Computed values

* hydroxylated m-HfO2(-111), OH_t = 2.3 nm⁻² and OH_br = 2.3 nm⁻² (t = terminal, br = bridging), reaction O-H* + Sb(NMe2)3 → O-Sb(NMe2)2* + HNMe2 (first ligand exchange), 1.31 nm² cell: ωB97M-V//r2SCAN+rVV10 (remark: r2SCAN+rVV10 missed its lab check on barriers; the barrier may be largely the molecule's release from another site) activation energy with respect to the adsorbed reactant 0.45 eV, ETS relative to separated reactants -1.38 eV, barrier for the back reaction of the adsorbed products 0.57 eV, overall reaction barrier, maximum energy rise from any state to a subsequent state, including product desorption 0.45 eV
* tetragonal P42/nmc ZrO2 with Ge and Sn substituting 3.12% and 3.12% of the cations, respectively, stress-free, one quasi-random Zr30GeSnO64 cell: r2SCAN+rVV10 volume per cation 33.58 Å3
* amorphous Ga-Zn oxide (Ga:Zn = 1:1), Zn atom (bonded to 4 O at 1.97 to 2.05 Å), defect-free, quenched sample 6: LAK on r2SCAN geometries (remark: such values missed their lab check; a learned potential made the glass) C_Q (e²qQ/h) of ⁶⁷Zn -14.7 MHz
* acid hydrolysis of the V–O bond in the V2O5 cluster model VO(OH)2-OVO(OH)2 by aqueous H3O⁺, 3 further explicit waters, etchant at 1 mol/L, hydrolysis: r2SCAN-D4/SMD//B3LYP-D4 (remark: this method missed its lab check; the change with temperature is unreliable; the metal has fewer neighbors than in many solids, so may react far more easily than its film; the metal may hold too few waters; ωB97M-V's barriers on metals are below measured ones; forms with a further bridge, which can be much lower, were left out) log10 of the per-bond transition state theory rate in s⁻¹ at 80 °C in 1 M etchant -0.3, log10 of the per-bond transition state theory rate in s⁻¹ at 160 °C in 1 M etchant 0.1
* amorphous ternary oxide containing indium and zinc in a mole ratio of 1 to 1, O atom (bonded to 2 In and 1 Zn; 3.55 Å from the defect) at an O vacancy (charge 0; the missing O was bonded to 2 In and 2 Zn; nearest metals Zn at 1.7 Å, In at 1.8 Å, In at 2.1 Å, Zn at 2.3 Å and Zn at 3.0 Å): HSE06 on r2SCAN geometries (remark: such values missed their lab check; a learned potential made the glass) NQCC C_Q for ¹⁷O 4.79 MHz
* cubic In2O3, Si replacing In adjacent to an O self-interstitial, charge +1, C1 symmetry, atom: the defect's O, with 1 O and 1 Si as neighbours: r2SCAN on-site force constant along the stiffest axis (all other atoms fixed) 33.2 eV/Å², on-site IFC (intermediate axis, other atoms fixed) 15.3 eV/Å², lowest eigenvalue of the single-atom Hessian (all other atoms frozen) 4.24 eV/Å²
* hexagonal MoP [P-6m2], free-standing [0001] nanowire (d = 2.05 nm), 73 atoms per repeat, as Mo37P36: PBEsol on rescaled r2SCAN geometries (remark: this method missed its lab check on elements' work functions) Φ 4.52 eV
* the reaction SiClCH3* → CH3* + SiCl* on Si-terminated Mo5Si3(110): optB88-vdW//rev-vdW-DF2 (remark: not checked against measurements) ΔrE for separately adsorbed species 0.37 eV
* β-phase Ga2O3(010) surface after hydroxylation, with areal densities of 5.8 nm⁻² for terminal OH and 5.8 nm⁻² for bridging OH, reaction O-InEt2* + H2O → O-InEt(OH)* + C2H6 (co-reactant's ligand exchange; following O-H* + InEt3 → O-InEt2* + C2H6; the grafted In is bonded to one O and two OH of the surface), 1.37 nm² cell: r2SCAN+rVV10 (remark: the saddle covers only a later part of the step) ZPE(TS) − ZPE(adsorbed state) -0.14 eV, difference in zero-point energy between the transition state and the separated reactants 0.00 eV
* Si2H6 on NbSi2(10-12) with Si termination and an Cl precoverage of 9.1 per nm², 1.53 nm² cell: RPBE//rev-vdW-DF2 (remark: the same calculation in rev-vdW-DF2 missed its lab check on clean surfaces; the surface itself rearranges; the layer rearranges into a lower form than its reference; an adsorbed state may be short-lived; it may split as it lands; the layer has a lower arrangement that the search missed; the search may have missed a lower arrangement of the layer; may include a further rebuilding of the surface; it binds differently on the clean surface) change in adsorbate binding energy from the clean surface (positive = weakened, negative = strengthened) 0.35 eV
* gaseous CH2F, name: fluoromethyl radical: binary-encounter-Bethe (BEB) theory on G0W0 levels//ωB97X-D3(BJ) (remark: not checked against measurements) ⟨σ_ion v⟩ for Maxwellian electrons at kT_e = 2 eV 7e-17 m³/s, ⟨σ_ion v⟩ for Maxwellian electrons at kT_e = 3 eV 5.3e-16 m³/s, ⟨σ_ion v⟩ for Maxwellian electrons at kT_e = 5 eV 3.6e-15 m³/s, ⟨σ_ion v⟩ for Maxwellian electrons at kT_e = 10 eV 2.1e-14 m³/s
* the reaction Ir(CH2CHCH2)(CO)3* + O* → Ir(CO)3* + CH2CH(CH2)O* on Ir(111) precovered with 7.4 O per nm², 1.61 nm² cell: harmonic transition-state theory on rev-vdW-DF2 (remark: this method missed its lab check on clean surfaces' barriers; a ligand is bound by another atom than usual; an adsorbed state may be short-lived; the barrier may be far too high, as the path may not begin at the reactant's lowest pose; a lower path, on which other bonds change too, may exist; the barrier may be too low, as DFT didn't follow the whole path; a lower path may have been missed; may be too fast, as any rise to the separated fragments isn't counted) log10 of the forward rate coefficient in s⁻¹ per surface site at 200 °C, for unit coverages of the reactants -15.5, log10 of the forward rate coefficient in s⁻¹ per surface site at 300 °C, for unit coverages of the reactants -10.2, log10 of the forward rate coefficient in s⁻¹ per surface site at 400 °C, for unit coverages of the reactants -6.5